* CuAu-type GaInAs2, gallium vacancy, alloy with ordered site occupancies, energetically preferred defect structure taken separately for each charge: hybrid DFT (HSE06) (remark: not checked against measurements) lowest principal value of the defect elastic dipole, q = -3, Fermi energy at the valence-band maximum (expansion positive) -7.0 eV, intermediate principal value of the elastic dipole tensor (positive = expansive) for charge state -3, Fermi level at the VBM -7.0 eV, maximum eigenvalue of the elastic dipole tensor Pij for q = -3 and EF = E_VBM (positive = expansive) -1.5 eV
* reduced-density amorphous InGaZnO4 (ρ = 4.75 g cm⁻³), Ga atom (bonded to 4 O at 1.81 to 1.90 Å) (the higher in coupling of 2 such), defect-free, melt-quenched sample 8: DFT (r2SCAN) (remark: such values missed their lab check; a learned potential made the glass) ⁷¹Ga quadrupole coupling C_Q (eQV_zz/h) 26.3 MHz, ηQ 0.76
* ferroelectric Pca21-phase Hf0.25Zr0.75O2 with uncompensated V_O (6.25% of O sites), zero stress, one Zr24Hf8O60 special quasirandom structure (SQS): r2SCAN+rVV10 mean Bader charge on Hf atoms 2.71 e, mean Bader charge on Zr atoms 2.49 e, mean Bader charge on O atoms -1.36 e
* hydrogenated amorphous silicon carbonitride (SiCN:H) with 39% H (modelled as Si36N22C28H54), reaction Si-H + HBr → Si-Br + H2 of one molecule with one Si-H bond, at one 1.49 Å bond picked for a low product, with the attacked Si bonded to 1 H and 3 N, and the leaving H to 1 Si: rev-vdW-DF2 on r2SCAN+rVV10 geometries (remark: the same calculation in r2SCAN+rVV10 missed its lab check on reaction energies; the glass is a bond-switching model) reaction energy ΔE (from the isolated molecule and bare glass, byproduct released as gas, negative if favorable) -1.17 eV
* additional C atom in a-Ta4N5, in one cell, at the most stable site, with nearby atoms Ta 2.08, Ta 2.13, Ta 2.13, Ta 2.19, Ta 2.32 Å away: DFT (r2SCAN) (remark: a learned potential made the glass) ν_min of the three C modes (host fixed) 413 cm⁻¹, C vibrational frequency (host atoms fixed, middle of three modes) 683 cm⁻¹, C vib. freq. (highest of 3, fixed host) 782 cm⁻¹
* N on O's site in amorphous Ga-Zn oxide (Ga:Zn = 1:5), charge 0, with N bonded to Zn at 1.88 Å, Ga at 1.88 Å, Zn at 1.90 Å: DFT (r2SCAN) (remark: a learned potential made the glass) QTAIM charge of that N atom -1.14 e
* amorphous In-Ga-Zn oxide (In:Ga:Zn = 1:1:2), Ga atom (bonded to 4 O at 1.83 to 1.90 Å) (the lower in coupling of 2 such), defect-free, quenched sample 5: r2SCAN with semicore states (remark: such values missed their lab check; a learned potential made the glass) ⁷¹Ga quadrupole coupling C_Q (eQV_zz/h) -15.0 MHz
* stack of amorphous Al2O3 on bixbyite In2O3(001), interface #2: DFT (r2SCAN) (remark: one small model of the interface; the same calculation in HSE06 missed its lab check) valence band offset (VBM of bixbyite In2O3 less that of amorphous Al2O3) -0.56 eV, conduction band offset (CBM of amorphous Al2O3 less that of bixbyite In2O3) 3.26 eV
* a-WO3 surface (4.1 OH nm⁻²) representing the native oxide of tungsten, reaction [C4H9S]* + MoO2Cl2 → Cl* + [C4H9S]MoO2Cl at a full inhibitor layer of butanethiol (bound by BuSH + OH* → C4H9S* + H2O; 4.1 per nm²), less one molecule per cell,, A = 1.46 nm² per cell: r2SCAN+rVV10 (remark: not checked against measurements; in the adsorbed product the ligand only bridges to the surface; one patch of a glass that a learned potential made; other bonds change too) reaction energy before product desorption, relative to the separated reactants -0.18 eV
* bare monoclinic HfO2(-111), F atom (in C5HF6O2; bonded to C; F-C 1.34 Å; one of 3 alike) of reacted hexafluoroacetylacetone (enol) (split into C5HF6O2 (on Hf) and H (on O)), coverage 0.76 per nm²: r2SCAN+rVV10 (remark: other products may be lower) height relative to the topmost heavy atom of the surface before adsorption 2.5 angstrom
* amorphous oxide with a metal composition of In:Ga:Zn = 3:1:1, O atom (bonded to 1 Ga and 2 Zn; 2.70 Å from the defect) at an O vacancy (charge 0; the missing O was bonded to 1 In and 3 Zn; nearest metals In at 1.2 Å, Zn at 2.0 Å, Zn at 2.4 Å, Zn at 2.8 Å and Zn at 3.3 Å): DFT (r2SCAN) (remark: such values missed their lab check; a learned potential made the glass) ¹⁷O QCC (C_Q) -4.09 MHz, ηQ 0.80
* Cl-substituted O site in an a-HfO2 layer stack contacted by TaN(001) electrodes, interface 1, 2.0 Å from the electrode's outermost plane, site bonded to 3 Hf and 1 Ta, 8.0×10¹³ /cm²: DFT-PBEsol (remark: one site in one model; not checked against measurements) ΔEf at the gate-electrode Fermi level, Cl2 and O2 molecules as references 3.97 eV
* CH2CH(CH)O* + O* -> CH2CH(C)O* + OH* on Mo (111): r2SCAN+rVV10//rev-vdW-DF2 (remark: the same calculation in rev-vdW-DF2 missed its lab check) activation barrier with respect to the separately adsorbed reactants 1.17 eV
* the reaction Co(CO)3(NO)* → Co(CO)2(NO)* + CO* on Co(0001): harmonic transition-state theory on rev-vdW-DF2 (remark: this method missed its lab check on barriers; a ligand is bound by another atom than usual; it probably has a faster way to split; no saddle, as the path falls straight to the products) decadic logarithm of the forward rate coefficient in s⁻¹ at 200 °C 10.5, decadic logarithm of the forward rate coefficient in s⁻¹ at 300 °C 10.8, decadic logarithm of the forward rate coefficient in s⁻¹ at 400 °C 11.0
* aluminum nitride (AlN), complex formed by a substitutional magnesium impurity at the aluminum site and a substitutional beryllium impurity at the aluminum site, C1-symmetric defect with net charge 0: PBEsol at r2SCAN's lattice average distance between the defect Be atom and 3 neighboring N atoms 1.713 angstrom
* bare W(110), HfI4 adsorbed on a full inhibitor layer of butylphosphonic acid (bound by BuPO3H2 → PC4H10O3* + ½ H2; 5.4 per nm²), 1.48 nm² cell: transition-state theory on r2SCAN+rVV10 (remark: not checked against measurements; with estimated vibrations) Arrhenius desorption activation energy of the intact molecule at 250 °C 0.50 eV, log10 of the desorption prefactor of the molecularly adsorbed species in s⁻¹ at 250 °C 17.8, base-10 logarithm of the rate constant for desorption of the intact molecule in s⁻¹ at 150 °C 11.8, base-10 logarithm of the rate constant for desorption of the intact molecule in s⁻¹ at 250 °C 13.0